First-principles data

With DFT (r2SCAN), we obtain for the (101) face of Ni<sub>2</sub>PdPtFe<sub>2</sub> (P4/mmm) (10.2 Å thick film) a surface energy σ of 2.02 J m⁻².
With DFT (r2SCAN), we obtain for the (110) face of AlFeCrHf (F-43m) (6.5 Å thick film) (remark: doubtful: the cell isn't fully relaxed) a surface energy σ of 2.30 J m⁻².
Calculations on the (100) surface of LaNi9In2 (P4/mbm) (12.3 Å film) with r²SCAN+rVV10 yield a surface energy σ of 2.10 J m⁻².
Calculations on the (100) face of Sn<sub>3</sub>TeSe<sub>3</sub> (P2<sub>1</sub>/m) (8.8 Å thick film) with hybrid DFT (HSE06) (remark: doubtful: it includes the strain energy of another functional's geometry) yield a surface energy σ of 0.09 J m⁻².
Calculations on the (001) face of CoHfSi (Pnma) (3.5 Å thick film) with SevenNet-0 (machine-learned potential) yield a surface energy σ of 2.37 J m⁻².
With DFT (r2SCAN), we obtain for the (100) surface of PbCd4Te5 (Imm2) (6.9 Å film) a surface energy σ of 0.24 J m⁻².
Calculations on the (010) face of CoAuNa<sub>2</sub>O<sub>4</sub> (Amm2) (9.0 Å thick film) with DFT (PBEsol) (remark: not the ground state) yield a surface energy σ of 0.24 J m⁻².
With PET-OMAD-S (machine-learned potential), we obtain for the (001) surface of CsBH4 (F-43m) (3.6 Å film) a surface energy σ of 0.10 J m⁻².
With DFT (r2SCAN), we obtain for the (101) face of Ga<sub>2</sub>CuTe<sub>4</sub> (I-42m) (15.5 Å thick film) a surface energy σ of 0.43 J m⁻².
With optPBE-vdW, we obtain for the (010) surface of Y2PdCuAl4 (Amm2) (10.6 Å film) (remark: doubtful: it includes the strain energy of another functional's geometry) a surface energy σ of 1.48 J m⁻².
With hybrid DFT (HSE06), we obtain for the (010) face of Sn<sub>4</sub>RhLa<sub>2</sub> (Amm2) (11.5 Å thick film) (remark: doubtful: it includes the strain energy of another functional's geometry) a surface energy σ of 1.13 J m⁻².
With DFT (r2SCAN), we obtain for the (110) surface of Mn2FePdNi2 (P4mm) (5.8 Å film) a surface energy σ of 1.90 J m⁻².
With DFT (PBEsol), we obtain for the (11-20) face of MoRbTeO<sub>6</sub> (P312) (10.7 Å thick film) a surface energy σ of 0.03 J m⁻².
With TM, we obtain for the (100) face of SnCs<sub>2</sub>Cl<sub>2</sub>I<sub>2</sub> (I4/mmm) (13.8 Å thick film) (remark: doubtful: it includes the strain energy of another functional's geometry) a surface energy σ of 0.17 J m⁻².
With SOGGA, we obtain for the (001) face of CuZrLa (Cmcm) (9.9 Å thick film) (remark: doubtful: it includes the strain energy of another functional's geometry) a surface energy σ of 1.33 J m⁻².
With DFT (PBEsol), we obtain for the (11-20) face of ZnRu<sub>4</sub>V<sub>3</sub> (R-3m) (4.2 Å thick film) a surface energy σ of 2.63 J m⁻².
Calculations on the (110) surface of Cu2HgGeS2Se2 (Fmm2) (8.4 Å film) with PET-MAD-S 1.6+D3(BJ) (machine-learned potential) yield a surface energy σ of 0.78 J m⁻².
With TM, we obtain for the (100) face of TiSiO<sub>4</sub> (P-42<sub>1</sub>m) (10.9 Å thick film) (remark: doubtful: it includes the strain energy of another functional's geometry) a surface energy σ of 1.09 J m⁻².
Calculations on the (110) face of NbCa<sub>2</sub>N<sub>3</sub> (C2/c) (10.8 Å thick film) with DFT (LDA) yield a surface energy σ of 1.53 J m⁻².
Calculations on the (110) face of Co<sub>3</sub>ZrHf<sub>2</sub> (P4/mmm) (8.8 Å thick film) with PET-OMat-S (machine-learned potential) yield a surface energy σ of 1.48 J m⁻².
With PET-MAD-S 1.6 (machine-learned potential), we obtain for the (11-20) face of GaBa (P6<sub>3</sub>/mmc) (16.8 Å thick film) a surface energy σ of 0.60 J m⁻².
Calculations on the (100) face of CoTiGe (Pnma) (6.1 Å thick film) with DFT (LDA) (remark: doubtful: it includes the strain energy of another functional's geometry) yield a surface energy σ of 2.42 J m⁻².
Calculations on the (11-20) face of CuDySi (P6<sub>3</sub>/mmc) (6.1 Å thick film) with MACE-MPA-0 (machine-learned potential) yield a surface energy σ of 1.47 J m⁻².
Calculations on the (100) face of AlPtCa (Pnma) (14.2 Å thick film) with PET-OMat-S (machine-learned potential) yield a surface energy σ of 1.10 J m⁻².
With DFT (PBEsol), we obtain for the (100) face of ZnNi<sub>4</sub>O<sub>5</sub> (C2/m) (4.3 Å thick film) (remark: not the ground state) a surface energy σ of 1.01 J m⁻².
Calculations on the (010) surface of RbK4F5 (C2/m) (7.6 Å film) with SevenNet-l3i5 (machine-learned potential) yield a surface energy σ of 0.40 J m⁻².
Calculations on a (100) slab of BaNiO2 (Cmcm, No. 63) (5.6 Å slab) with PBEsol+U (remark: doubtful: it includes the strain energy of another functional's geometry) yield a surface energy σ of 1.21 J m⁻².
Calculations on the (010) face of CoPS (P2<sub>1</sub>/c) (5.3 Å thick film) with SG4 (remark: doubtful: it includes the strain energy of another functional's geometry) yield a surface energy σ of 1.59 J m⁻².
With hybrid DFT (HSE06), we obtain for the (11-20) face of TiCsO<sub>6</sub>I (P312) (7.8 Å thick film) a surface energy σ of 0.52 J m⁻².
Calculations on the (010) face of Au<sub>2</sub>Sr<sub>2</sub>Sb (Immm) (9.9 Å thick film) with hybrid DFT (HSE06) (remark: doubtful: it includes the strain energy of another functional's geometry) yield a surface energy σ of 0.38 J m⁻².
With r²SCAN+SOC, we obtain for the (100) face of IrHf<sub>2</sub>Si<sub>2</sub> (P4/mbm) (12.4 Å thick film) (remark: doubtful: it includes the strain energy of another functional's geometry) a surface energy σ of 2.14 J m⁻².
Calculations on the (100) face of AgCsBr<sub>2</sub> (P4/nmm) (10.4 Å thick film) with r²SCAN+rVV10 yield a surface energy σ of 0.25 J m⁻².